Calculated properties

cyclo[C(CH(CH3)2)CH2CH2C(CH3)CHCH]* → cyclo[C(CH(CH3)2)CHCH2C(CH3)CHCH]* + H* on Ru(10-15) was studied in harmonic transition-state theory on r2SCAN+rVV10//rev-vdW-DF2 (remark: the same calculation in rev-vdW-DF2 missed its lab check on barriers), where its log10 of the forward rate constant in s⁻¹ at 200 °C equals 12.2, its log10 of the forward rate constant in s⁻¹ at 300 °C equals 12.3, its log10 of the forward rate constant in s⁻¹ at 400 °C equals 12.4, its log10 of the reverse rate coefficient in s⁻¹ per surface site at 300 °C, for unit coverages of the reacting species equals 6.2 and its log₁₀ of the surface reaction probability per collision from the gas phase at 300 °C equals 0.0.
Within harmonic transition-state theory on rev-vdW-DF2, the reaction Al(CH3)2Br* → Al(CH3)2* + Br* on Mo(321) (remark: this method missed its lab check on barriers; the barrier may be too low, as DFT didn't follow the whole path) is found to have a log10 of the forward rate constant in s⁻¹ at 200 °C of 11.1, a log10 of the forward rate constant in s⁻¹ at 300 °C of 11.3, a log10 of the forward rate constant in s⁻¹ at 400 °C of 11.5, a log10 of the reverse rate coefficient in s⁻¹ per surface site at 300 °C, for unit coverages of the reacting species of 4.4 and a log₁₀ of the surface reaction probability per collision from the gas phase at 300 °C of 0.0.
SiICH2CHCH2* → SiCH2CHCH2* + I* on the Si-terminated CoSi2(111) surface was studied in harmonic transition-state theory on r2SCAN+rVV10//rev-vdW-DF2 (remark: the same calculation in rev-vdW-DF2 missed its lab check on barriers), where its log10 of the forward rate constant in s⁻¹ at 200 °C equals 7.6, its log10 of the forward rate constant in s⁻¹ at 300 °C equals 8.6, its log10 of the forward rate constant in s⁻¹ at 400 °C equals 9.4 and its log10 of the reverse rate coefficient in s⁻¹ per surface site at 300 °C, for unit coverages of the reacting species equals 4.5.
the surface reaction HI(ads) → H(ads) + I(ads) on Si-terminated NiSi2(111) was studied in harmonic transition-state theory on RPBE//rev-vdW-DF2, where its log10 of the forward rate constant in s⁻¹ at 200 °C equals 10.5, its log10 of the forward rate constant in s⁻¹ at 300 °C equals 10.8, its log10 of the forward rate constant in s⁻¹ at 400 °C equals 11.1, its log10 of the reverse rate coefficient in s⁻¹ per surface site at 300 °C, for unit coverages of the reacting species equals 0.3 and its log₁₀ of the surface reaction probability per collision from the gas phase at 300 °C equals -4.6.
CH3CH2I(ads) → CH2CH2I(ads) + H(ads) on the Cu(111) surface was studied in harmonic transition-state theory on r2SCAN+rVV10//rev-vdW-DF2 (remark: the same calculation in rev-vdW-DF2 missed its lab check on barriers; a reactant or product has no intact minimum), where its log10 of the forward rate constant in s⁻¹ at 200 °C equals -5.2, its log10 of the forward rate constant in s⁻¹ at 300 °C equals -2.1, its log10 of the forward rate constant in s⁻¹ at 400 °C equals 0.1 and its log₁₀ of the surface reaction probability per collision from the gas phase at 300 °C equals -10.8.
Within harmonic transition-state theory on r2SCAN+rVV10//rev-vdW-DF2, dissociation of adsorbed SiF2CH3 into adsorbed SiFCH3 and an adsorbed F atom on Si-terminated IrSi(011) (axes b < a < c) (remark: the same calculation in rev-vdW-DF2 missed its lab check on barriers) is found to have a log10 of the forward rate constant in s⁻¹ at 200 °C of 11.5, a log10 of the forward rate constant in s⁻¹ at 300 °C of 11.7, a log10 of the forward rate constant in s⁻¹ at 400 °C of 11.8 and a log10 of the reverse rate coefficient in s⁻¹ per surface site at 300 °C, for unit coverages of the reacting species of 6.2.
the reaction TaF* → Ta* + F* on Si-terminated TaSi2(10-12) was studied in harmonic transition-state theory on optB88-vdW//rev-vdW-DF2 (remark: the same calculation in rev-vdW-DF2 missed its lab check on barriers), where its log10 of the forward rate constant in s⁻¹ at 200 °C equals -1.2, its log10 of the forward rate constant in s⁻¹ at 300 °C equals 1.3, its log10 of the forward rate constant in s⁻¹ at 400 °C equals 3.1 and its log10 of the reverse rate coefficient in s⁻¹ per surface site at 300 °C, for unit coverages of the reacting species equals 13.1.
the decomposition of surface-bound SiH2SiH2 to 2 surface-bound SiH2 fragments on nickel/silicon-terminated NiSi(111) was studied in harmonic transition-state theory on r2SCAN+rVV10//rev-vdW-DF2 (remark: the same calculation in rev-vdW-DF2 missed its lab check on barriers), where its log10 of the forward rate constant in s⁻¹ at 200 °C equals 9.5, its log10 of the forward rate constant in s⁻¹ at 300 °C equals 10.1, its log10 of the forward rate constant in s⁻¹ at 400 °C equals 10.4 and its log10 of the reverse rate coefficient in s⁻¹ per surface site at 300 °C, for unit coverages of the reacting species equals 9.8.
Within harmonic transition-state theory on rev-vdW-DF2, the elementary step Rh(cyclo[C(CH2)CHCHCHCH])(CHD)* → Rh(CHD)* + cyclo[C(CH2)CHCHCHCH]* over Rh(211) (chd: 1,3-cyclohexadiene) (remark: this method missed its lab check on barriers; a bond is so stretched that an adsorbate may be little more than its pieces; no saddle, as the path falls straight to the products) is found to have a log10 of the forward rate constant in s⁻¹ at 200 °C of 11.4, a log10 of the forward rate constant in s⁻¹ at 300 °C of 11.6 and a log10 of the forward rate constant in s⁻¹ at 400 °C of 11.8.
the dissociation step MoO(NH)(OH)Cl2(ad) → MoO(NH)Cl2(ad) + OH(ad) on β-Mo2N(001) with mixed Mo/N termination was studied in harmonic transition-state theory on r2SCAN+rVV10//rev-vdW-DF2 (remark: the same calculation in rev-vdW-DF2 missed its lab check on barriers), where its log10 of the forward rate constant in s⁻¹ at 200 °C equals 6.2, its log10 of the forward rate constant in s⁻¹ at 300 °C equals 7.4, its log10 of the forward rate constant in s⁻¹ at 400 °C equals 8.2 and its log10 of the reverse rate coefficient in s⁻¹ per surface site at 300 °C, for unit coverages of the reacting species equals 4.9.
the reaction cyclo[CH(SiH2)CHCHCHCH]* → (Cp)* + SiH2* on Si-terminated C54-TiSi2(111) was studied in harmonic transition-state theory on RPBE//rev-vdW-DF2, where its log10 of the forward rate constant in s⁻¹ at 200 °C equals 6.6, its log10 of the forward rate constant in s⁻¹ at 300 °C equals 7.6 and its log10 of the forward rate constant in s⁻¹ at 400 °C equals 8.4.
loss of the CH3C(O)CC(CH3)O ligand from Ir(CH3C(O)CC(CH3)O)* to the Ir(211) surface, leaving Ir* was studied in harmonic transition-state theory on RPBE//rev-vdW-DF2 (remark: no saddle, and the path may rise further), where its log10 of the forward rate constant in s⁻¹ at 200 °C equals 11.5, its log10 of the forward rate constant in s⁻¹ at 300 °C equals 11.7, its log10 of the forward rate constant in s⁻¹ at 400 °C equals 11.8 and its log10 of the reverse rate coefficient in s⁻¹ per surface site at 300 °C, for unit coverages of the reacting species equals 6.0.
C2H5(ads) → CH3CH(ads) + H(ads) on Si-terminated tetragonal MoSi2(112) was studied in harmonic transition-state theory on optB88-vdW//rev-vdW-DF2 (remark: the same calculation in rev-vdW-DF2 missed its lab check on barriers; the barrier may be too low, as DFT didn't follow the whole path), where its log10 of the forward rate constant in s⁻¹ at 200 °C equals -2.5, its log10 of the forward rate constant in s⁻¹ at 300 °C equals 0.1, its log10 of the forward rate constant in s⁻¹ at 400 °C equals 1.9 and its log10 of the reverse rate coefficient in s⁻¹ per surface site at 300 °C, for unit coverages of the reacting species equals 3.6.
Within harmonic transition-state theory on RPBE//rev-vdW-DF2, the reaction Ni(tmeda)Cl2* + BH2* → Ni(tmeda)Cl* + BH2Cl* on Ni(111) (tmeda: tetramethylethylenediamine) (remark: the path may rise further; the barrier may be far too high, as the path may not begin at the reactant's lowest pose; only an estimate, as no saddle converged) is found to have a base-10 logarithm of the per-site forward rate constant in s⁻¹ at 200 °C and unit coverages of 9.7, a base-10 logarithm of the per-site forward rate constant in s⁻¹ at 300 °C and unit coverages of 10.1, a base-10 logarithm of the per-site forward rate constant in s⁻¹ at 400 °C and unit coverages of 10.4 and a log10 of the reverse rate coefficient in s⁻¹ per surface site at 300 °C, for unit coverages of the reacting species of 4.8.
Within harmonic transition-state theory on rev-vdW-DF2, the reaction CH3NH* → CH3* + NH* on Al-terminated γ-TiAl(110) (remark: this method missed its lab check on barriers) is found to have a log10 of the forward rate constant in s⁻¹ at 200 °C of -3.5, a log10 of the forward rate constant in s⁻¹ at 300 °C of -0.5, a log10 of the forward rate constant in s⁻¹ at 400 °C of 1.7 and a log10 of the reverse rate coefficient in s⁻¹ per surface site at 300 °C, for unit coverages of the reacting species of -6.7.
the reaction Ti(HN(CH3)2)(NH2)* → Ti(NH2)* + HN(CH3)2* on N/Ti-terminated TiN(100) was studied in harmonic transition-state theory on optB88-vdW//rev-vdW-DF2 (remark: the same calculation in rev-vdW-DF2 missed its lab check on barriers), where its log10 of the forward rate constant in s⁻¹ at 200 °C equals 2.7, its log10 of the forward rate constant in s⁻¹ at 300 °C equals 4.4, its log10 of the forward rate constant in s⁻¹ at 400 °C equals 5.6 and its log10 of the reverse rate coefficient in s⁻¹ per surface site at 300 °C, for unit coverages of the reacting species equals 8.2.
the reaction HI* + O* → OH* + I* on Ni-terminated δ-Ni2Si(100) (axes b < a < c) was studied in harmonic transition-state theory on rev-vdW-DF2 (remark: this method missed its lab check on barriers), where its base-10 logarithm of the per-site forward rate constant in s⁻¹ at 200 °C and unit coverages equals 11.8, its base-10 logarithm of the per-site forward rate constant in s⁻¹ at 300 °C and unit coverages equals 11.8, its base-10 logarithm of the per-site forward rate constant in s⁻¹ at 400 °C and unit coverages equals 11.9 and its log10 of the reverse rate coefficient in s⁻¹ per surface site at 300 °C, for unit coverages of the reacting species equals -0.5.
Within harmonic transition-state theory on rev-vdW-DF2, Rh(CH3)(CO)2* → Rh(CO)2* + CH3* on Al/Rh-terminated RhAl(110) (remark: this method missed its lab check on barriers) is found to have a log10 of the forward rate constant in s⁻¹ at 200 °C of 7.8, a log10 of the forward rate constant in s⁻¹ at 300 °C of 8.5, a log10 of the forward rate constant in s⁻¹ at 400 °C of 9.1 and a log10 of the reverse rate coefficient in s⁻¹ per surface site at 300 °C, for unit coverages of the reacting species of 5.3.
cleavage of CCCC* into 2 C2* on Si-terminated WSi2(112) in its tetragonal phase was studied in harmonic transition-state theory on r2SCAN+rVV10//rev-vdW-DF2 (remark: the same calculation in rev-vdW-DF2 missed its lab check on barriers; the saddle has no imaginary mode on a rigid slab; the surface itself rearranges), where its log10 of the forward rate constant in s⁻¹ at 200 °C equals -6.1, its log10 of the forward rate constant in s⁻¹ at 300 °C equals -2.6, its log10 of the forward rate constant in s⁻¹ at 400 °C equals -0.1 and its log10 of the reverse rate coefficient in s⁻¹ per surface site at 300 °C, for unit coverages of the reacting species equals 4.0.
CH3NCH* → CH3N* + CH* on Al/Ni-terminated NiAl(110) was studied in harmonic transition-state theory on RPBE//rev-vdW-DF2, where its log10 of the forward rate constant in s⁻¹ at 200 °C equals 2.1, its log10 of the forward rate constant in s⁻¹ at 300 °C equals 4.0, its log10 of the forward rate constant in s⁻¹ at 400 °C equals 5.4 and its log10 of the reverse rate coefficient in s⁻¹ per surface site at 300 °C, for unit coverages of the reacting species equals 2.1.
H loss from SiHCl2* to give SiCl2* and H* on the Si-terminated (210) facet of TiSi (axis convention b < c < a) was studied in harmonic transition-state theory on r2SCAN+rVV10//rev-vdW-DF2 (remark: the same calculation in rev-vdW-DF2 missed its lab check on barriers), where its log10 of the forward rate constant in s⁻¹ at 200 °C equals 8.9, its log10 of the forward rate constant in s⁻¹ at 300 °C equals 9.7, its log10 of the forward rate constant in s⁻¹ at 400 °C equals 10.3 and its log10 of the reverse rate coefficient in s⁻¹ per surface site at 300 °C, for unit coverages of the reacting species equals 11.1.
Within harmonic transition-state theory on optB88-vdW//rev-vdW-DF2, SiF2I* → SiF2* + I* on Co/Si-terminated CoSi(100) (remark: the same calculation in rev-vdW-DF2 missed its lab check on barriers) is found to have a log10 of the forward rate constant in s⁻¹ at 200 °C of 10.9, a log10 of the forward rate constant in s⁻¹ at 300 °C of 11.3, a log10 of the forward rate constant in s⁻¹ at 400 °C of 11.5 and a log10 of the reverse rate coefficient in s⁻¹ per surface site at 300 °C, for unit coverages of the reacting species of 12.2.
the reaction ZrCl4* → ZrCl3* + Cl* on Si-terminated ZrSi2(021) (axes c < a < b) was studied in harmonic transition-state theory on rev-vdW-DF2 (remark: this method missed its lab check on barriers; the barrier may be too low, as DFT didn't follow the whole path), where its log10 of the forward rate constant in s⁻¹ at 200 °C equals 11.1, its log10 of the forward rate constant in s⁻¹ at 300 °C equals 11.5, its log10 of the forward rate constant in s⁻¹ at 400 °C equals 11.8, its log10 of the reverse rate coefficient in s⁻¹ per surface site at 300 °C, for unit coverages of the reacting species equals 5.2 and its log₁₀ of the surface reaction probability per collision from the gas phase at 300 °C equals 0.0.
the fragmentation of adsorbed SiH3CH3 into CH3 and SiH3 adspecies on Si-terminated Mo3Si(110) was studied in harmonic transition-state theory on RPBE//rev-vdW-DF2, where its log10 of the forward rate constant in s⁻¹ at 200 °C equals 2.2, its log10 of the forward rate constant in s⁻¹ at 300 °C equals 3.9, its log10 of the forward rate constant in s⁻¹ at 400 °C equals 5.2, its log10 of the reverse rate coefficient in s⁻¹ per surface site at 300 °C, for unit coverages of the reacting species equals 4.9 and its log₁₀ of the surface reaction probability per collision from the gas phase at 300 °C equals -6.6.
AlBrI2* → AlBrI* + I* on the Al-terminated Al3Ta(110) surface was studied in harmonic transition-state theory on r2SCAN+rVV10//rev-vdW-DF2 (remark: the same calculation in rev-vdW-DF2 missed its lab check on barriers), where its log10 of the forward rate constant in s⁻¹ at 200 °C equals 8.3, its log10 of the forward rate constant in s⁻¹ at 300 °C equals 9.0, its log10 of the forward rate constant in s⁻¹ at 400 °C equals 9.5, its log10 of the reverse rate coefficient in s⁻¹ per surface site at 300 °C, for unit coverages of the reacting species equals 11.4 and its log₁₀ of the surface reaction probability per collision from the gas phase at 300 °C equals 0.0.
AlClI3* → AlI3* + Cl* on Al/Ir-terminated IrAl(110) was studied in harmonic transition-state theory on optB88-vdW//rev-vdW-DF2 (remark: the same calculation in rev-vdW-DF2 missed its lab check on barriers; a bond is so stretched that an adsorbate may be little more than its pieces; the path may rise further; the barrier may be far too high, as the path may not begin at the reactant's lowest pose; only an estimate, as no saddle converged), where its log10 of the forward rate constant in s⁻¹ at 200 °C equals -2.2, its log10 of the forward rate constant in s⁻¹ at 300 °C equals 0.3 and its log10 of the forward rate constant in s⁻¹ at 400 °C equals 2.0.
Within harmonic transition-state theory on rev-vdW-DF2, the reaction Ta(NH3)I* → Ta(NH2)I* + H* on N-terminated ε-TaN(10-11) (remark: this method missed its lab check on barriers; the barrier may be too low, as DFT didn't follow the whole path) is found to have a log10 of the forward rate constant in s⁻¹ at 200 °C of 7.9, a log10 of the forward rate constant in s⁻¹ at 300 °C of 8.7, a log10 of the forward rate constant in s⁻¹ at 400 °C of 9.2 and a log10 of the reverse rate coefficient in s⁻¹ per surface site at 300 °C, for unit coverages of the reacting species of -3.5.
the reaction Al(CH3)3* → Al(CH3)2* + CH3* on Al-terminated θ-CuAl2(001) precovered with 1.6 hfac per nm² (1.83 nm² cell, hfac: hexafluoroacetylacetonate) was studied in harmonic transition-state theory on r2SCAN+rVV10//rev-vdW-DF2 (remark: the same calculation in rev-vdW-DF2 missed its lab check on clean surfaces' barriers; the surface itself rearranges; the barrier may be far too high, as the path may not begin at the reactant's lowest pose; the layer rearranges into a higher form than its reference, and a lower one may exist; may be too fast, as any rise to the separated fragments isn't counted), where its log10 of the forward rate constant in s⁻¹ at 200 °C equals 8.8, its log10 of the forward rate constant in s⁻¹ at 300 °C equals 9.2 and its log10 of the forward rate constant in s⁻¹ at 400 °C equals 9.5.
Within harmonic transition-state theory on optB88-vdW//rev-vdW-DF2, the reaction SiH* → H* + Si* on Si-terminated NbSi2(10-12) (remark: the same calculation in rev-vdW-DF2 missed its lab check on barriers) is found to have a log10 of the forward rate constant in s⁻¹ at 200 °C of 5.7, a log10 of the forward rate constant in s⁻¹ at 300 °C of 7.1, a log10 of the forward rate constant in s⁻¹ at 400 °C of 8.1 and a log10 of the reverse rate coefficient in s⁻¹ per surface site at 300 °C, for unit coverages of the reacting species of 6.7.